DFT results

Compound; Symmetry; System; Theory; Remark; Result
gas-phase dissociation AlMeBr2⁻ → AlBr2 + CH3⁻; -; -; ωB97M-V//ωB97X-D3(BJ); not checked against measurements; dissociation energy at 0 K 4.40 eV
monoclinic HfO2(001) with a bridging hydroxyl coverage of 7.6 OH/nm²; -; reaction O-H* + ZnEt2 → O-ZnEt* + C2H6 (first ligand exchange), 1.06 nm² slab cell; r2SCAN+rVV10; not checked against measurements; "adsorption energy before reaction (negative if bound) -1.18 eV; reaction energy (from the separated reactants to the separated products) -2.12 eV; reaction energy (from the separated reactants to the adsorbed products, before desorption) -2.48 eV; desorption energy of the gaseous product 0.36 eV"
Sn6 cluster on Ru(0001); -; no chemical reaction with the support; GGA-PBEsol; the same calculation in r2SCAN+rVV10 missed its lab check; energy of the heaped or upright form less the flat-lying form 1.54 eV
gas-phase reaction Al(CH3CH(CH2)CH3)2(CH2CHCH2) → Al(CH3CH(CH2)CH3)(CH2CHCH2)(CH3) + CH3CHCH2; -; -; r2SCAN-D4//PBE0-D3(BJ); not checked against measurements; reaction enthalpy at 298 K 77.1 kJ/mol
oxygen-deficient ferroelectric o-phase ZrO2 (Pca2_1), uncompensated, O-site vacancy fraction 1.56%; -; single-domain (111)-oriented film, +2% biaxial strain, Zr32O63 supercell, axis 1 along the long axis, axis 3 along the polarization referenced to fluorite; r²SCAN; not checked against measurements; "elastic constant C44 79 GPa; elastic constant C55 60 GPa; elastic constant C66 101 GPa"
(2×1)-reconstructed Si0.5Ge0.5(100) with each dimer atom capped by a single H; -; "surface Si atom (bonded to Si and 2 Ge, and to O of the adsorbate; 0.1 Å below the adsorbate-free surface's top heavy atom) beside reacted hexafluoroacetylacetone (enol) (turned into C5H3F6O2 (with H from the slab, on Si)), coverage 0.82 × 10¹⁴ cm⁻²"; r2SCAN on r2SCAN+rVV10 geometries; "one random arrangement of the alloy; other products may be lower"; "Bader charge of Si (ground state) 0.97 e; Bader charge of Si (with the core hole, counting its charge) 0.15 e"
Mo; -; tungsten-vacancy complex, lowest-energy structure on the migration pathway; r²SCAN; "a rival form or path lies close; the same calculation in PBEsol missed its lab check"; relaxation volume -5.3 Å³
4H-SiC; No. 186; nitrogen in an interstitial position; r2SCAN with HSE06 band edges; a lower state may be missing; "zero phonon line (electron capture at charge +1) 2.14 eV; relaxation energy (electron capture at charge +1) 0.44 eV; mean phonon energy (electron capture at charge +1) 114 meV; lower bound on the Huang Rhys factor (electron capture at charge +1) 3.9; classical barrier to nonradiative capture (electron capture at charge +1) 1.63 eV; emission width at 300 K (electron capture at charge +1) 0.54 eV"